Crystal, Space group, Method, Result
Ag6CuS4, "C2, monoclinic", r2SCAN, Cu–S nearest-neighbor distance 2.40 Å; Ag–S nearest-neighbor distance 2.51 Å
Y2Rh5InAl2, "P4/mbm, tetragonal", r2SCAN, Rh–Al nearest-neighbor distance 2.44 Å; Rh–In nearest-neighbor distance 2.80 Å; Y–Al nearest-neighbor distance 2.84 Å
RbTl2TiBr6, P-1, r2SCAN+U+rVV10, Ti–Br nearest-neighbor distance 2.59 Å; Tl–Br nearest-neighbor distance 3.29 Å; Rb–Br nearest-neighbor distance 3.30 Å
In4SnS7, "Pmn21, orthorhombic", r2SCAN+rVV10, In–S nearest-neighbor distance 2.40 Å; Sn–S nearest-neighbor distance 2.66 Å
Rb2NpTa3O12, R-3m, r2SCAN, Ta–O nearest-neighbor distance 1.96 Å; Np–O nearest-neighbor distance 2.01 Å; Rb–O nearest-neighbor distance 3.13 Å
Ca7Al13, "P-3m1, trigonal", r2SCAN, shortest Al–Al distance 2.69 Å; Ca–Al nearest-neighbor distance 3.09 Å
Sr2Ni3Sn2, Pmma, r2SCAN, Ni–Sn nearest-neighbor distance 2.48 Å; Sr–Ni nearest-neighbor distance 2.88 Å; Sr–Sn nearest-neighbor distance 3.36 Å
NiIrZn2, P4/mmm, r2SCAN, Ir–Zn nearest-neighbor distance 2.55 Å; Ni–Zn nearest-neighbor distance 2.55 Å
Rb2LiBO3, "C2, monoclinic", r2SCAN, B–O nearest-neighbor distance 1.37 Å; Li–O nearest-neighbor distance 1.98 Å; Rb–O nearest-neighbor distance 2.73 Å
Tl3IClF, "P21/m, monoclinic", r2SCAN+rVV10, Tl–F nearest-neighbor distance 2.46 Å; Tl–Cl nearest-neighbor distance 2.95 Å; Tl–I nearest-neighbor distance 3.46 Å
Ba2Pt4AgSb3, "P-4m2, tetragonal", r2SCAN, Pt–Sb nearest-neighbor distance 2.65 Å; Pt–Ag nearest-neighbor distance 2.72 Å; Ba–Ag nearest-neighbor distance 3.53 Å
C13H13F3N2O2, P-1, r2SCAN+rVV10, H–N nearest-neighbor distance 1.02 Å; C–H nearest-neighbor distance 1.08 Å; C–O nearest-neighbor distance 1.23 Å; C–F nearest-neighbor distance 1.35 Å; C–N nearest-neighbor distance 1.37 Å; shortest C–C distance 1.39 Å
Y3Pd4Ga4, Immm, r2SCAN, Pd–Ga nearest-neighbor distance 2.55 Å; Y–Pd nearest-neighbor distance 2.98 Å; Y–Ga nearest-neighbor distance 3.05 Å
ScTe3, Cmcm, r2SCAN+rVV10, shortest Te–Te distance 3.00 Å; Sc–Te nearest-neighbor distance 3.01 Å
Pd8SbP2, C2/m, r2SCAN, Pd–P nearest-neighbor distance 2.29 Å; Pd–Sb nearest-neighbor distance 2.69 Å
Cs2CuNbTe4, "Fddd, orthorhombic", r2SCAN+rVV10, Cu–Te nearest-neighbor distance 2.61 Å; Nb–Te nearest-neighbor distance 2.62 Å; Cs–Te nearest-neighbor distance 3.84 Å
Ti2Pd9In, "P4/mmm, tetragonal", r2SCAN, Ti–Pd nearest-neighbor distance 2.69 Å; shortest Pd–Pd distance 2.73 Å; Pd–In nearest-neighbor distance 2.78 Å
NiAu2(NH3)2(CN)4, "C2/c, monoclinic", r2SCAN+rVV10, N–H nearest-neighbor distance 1.02 Å; C–N nearest-neighbor distance 1.16 Å; Au–C nearest-neighbor distance 1.97 Å; Ni–N nearest-neighbor distance 2.05 Å
CsNa2TlF6, R3, r2SCAN, Tl–F nearest-neighbor distance 2.18 Å; Na–F nearest-neighbor distance 2.23 Å; Cs–F nearest-neighbor distance 2.88 Å
YIrAl, "Pnma, orthorhombic", r2SCAN, Ir–Al nearest-neighbor distance 2.58 Å; Y–Ir nearest-neighbor distance 2.88 Å
C4H6N2O7SSr, "P-1, triclinic", r2SCAN+rVV10, O–H nearest-neighbor distance 0.97 Å; C–O nearest-neighbor distance 1.25 Å; C–N nearest-neighbor distance 1.33 Å; N–S nearest-neighbor distance 1.61 Å; Sr–O nearest-neighbor distance 2.50 Å
SrNi3, "Pmmn, orthorhombic", r2SCAN, shortest Ni–Ni distance 2.32 Å; Sr–Ni nearest-neighbor distance 2.91 Å
Mg4Ga2Al5, P2/m, r2SCAN, shortest Ga–Ga distance 2.66 Å; Ga–Al nearest-neighbor distance 2.71 Å; shortest Al–Al distance 2.74 Å; Mg–Ga nearest-neighbor distance 2.89 Å
C15 LaRu2, "Fd-3m, cubic", r2SCAN, shortest Ru–Ru distance 2.72 Å; La–Ru nearest-neighbor distance 3.19 Å